Compound, Space group, System, Functional, Remark, E_form [eV]
θ-Al2Cu, "I4/mcm, no. 140", "neutral interstitial hydrogen atom (H(i)), 24-atom cell, Al-rich growth conditions", PBE+D4, doubtful: it includes the strain energy of another functional's geometry, 0.21